Calculated properties

According to a mean-field microkinetic model on optB88-vdW//rev-vdW-DF2 (worse than guessing on published processes), thermal ALD of Ru on Ru(10-15) from Ru(Me-amd)2(CO)2, then SiH4 (doses: 10 Pa for 2 s then 100 Pa for 10 s, with 5 s purges, Me-amd: N,N'-dimethylacetamidinate) (remark: this model missed its lab check; every site acts as a step edge in the model; the precursor already loosens a ligand as it lands; the model has no sink for the precursor's carbon, so any that stays limits growth; saturation is unsure, as dense layers rebuild the surface; self-limited growth, with solid Si3N4 favoured; growth that counts as self-limited may still rise with the dose; the cycles swing, perhaps falsely, and their mean is taken) has a net Ru deposition per ALD cycle at 100 °C of 0.60 atoms/nm².